Si(NSi2H6)⁻ formation by electron attachment to gas-phase SiH(NSi2H6) with loss of a neutral hydrogen atom by CCSD(T)//ωB97X-D3(BJ) (remark: not checked against measurements) -> thermodynamic energy threshold E_thr at 0 K 2.29 eV
As1 Cu2 in P4/nmm, r2SCAN-optimized geometry by r2SCAN meta-GGA -> average Fermi velocity 8.42 ×10⁵ m/s
InGaZnO4 in P2/m, Al on Ga's site next to N on O's site, Ga and Zn ordered in rows, charge +2, spin 1/2, on the O site with 2 Ga and 2 Zn at a mean 1.99 Å, about Cs symmetry, nucleus: Al with 4 O at 1.76 to 2.04 Å and 1 N at 1.85 Å, part of the defect, 1.85 Å from the atom with the most spin by HSE06 hybrid DFT (remark: the sign means little, as η is near 1) -> ²⁷Al quadrupolar coupling constant 6.80 MHz, asymmetry parameter of the electric-field-gradient (EFG) tensor 0.97
bare Cu(111) versus methylated amorphous SiO2 (a model of SiOCH), with 2.8 Si-CH3 and 1.4 OH per nm², initial uptake of TaCl5 after the inhibitor (dimethylamino)trimethylsilane (100 Pa; a full layer wherever it stays), precursor at 10 Pa by transition-state theory on rev-vdW-DF2//r2SCAN+rVV10 (no better than guessing on published processes) (remark: this method missed its lab check on sticking probabilities; first steps on ideal surfaces, not a film's selectivity; one patch of a glass that a learned potential made; the limits are for a further step that takes 1 s or no time; the slab may have a lower form; this approach missed its lab check on selectivity) -> lower limit of log_10[R_uptake(Cu(111))/R_uptake(SiOCH)] at 250 °C 12.2, lower limit of log_10[R_uptake(Cu(111))/R_uptake(SiOCH)] at 400 °C 6.8, lower limit of log_10[R_uptake(Cu(111))/R_uptake(SiOCH)] at 550 °C 3.4, upper bound of log_10(r_Cu(111)/r_SiOCH), r = uptake rate, at 250 °C 17.2, upper bound of log_10(r_Cu(111)/r_SiOCH), r = uptake rate, at 400 °C 14.4, upper bound of log_10(r_Cu(111)/r_SiOCH), r = uptake rate, at 550 °C 12.3
gas-phase reaction ZrCp(NMe2)3 + HF → ZrF(NMe2)3 + CpH by PBE0-D3(BJ) (remark: not checked against measurements; the barrier from the reactants' complex may be much higher) -> ΔH‡ (298 K), one step, relative to separated reactants 28.1 kJ mol⁻¹, ΔS_act at 298 K, 1 bar (one step, reactants at infinite separation) -141 J/(mol K)
gas-phase reaction TiCl4(AsH3) → TiCl4 + AsH3 by PBE0-D3(BJ) (remark: not checked against measurements) -> bond dissociation enthalpy, ΔH_298 11.1 kJ mol⁻¹, entropy of reaction at 298 K and 1 bar 133 J/(mol K)
zinc-blende SiGe in F-43m, C on Si's site next to a vacancy of Si, an ordered alloy, net spin 1 μB at charge +1 and 0 μB at charge 0 by r2SCAN meta-GGA (remark: the same atoms are lower as another defect; the spin is unsure; may be a broken-symmetry spin state; one charge would lose its carrier to a band) -> generalized coordinate change ΔQ, charge states +1/0 3.51 amu^½ Å, maximum atomic displacement between charge states +1 and 0 0.22 Å
Mo1 P1 in P-6m2, unsupported 0.56-nm-thick nanosheet with (10-10) faces, made, 4 atomic layers thick, inequivalent surfaces, P termination on top, current in the [0001] direction at 300 K by r2SCAN meta-GGA (remark: not checked against measurements) -> ballistic conductance per unit width G/W 4.03 G₀/nm, area-normalized ballistic conductance 0.557 ×10¹⁵ S/m², ballistic conductance per area normalized to the bulk value 0.759, conductivity normalised by its bulk value at the same constant τ 0.483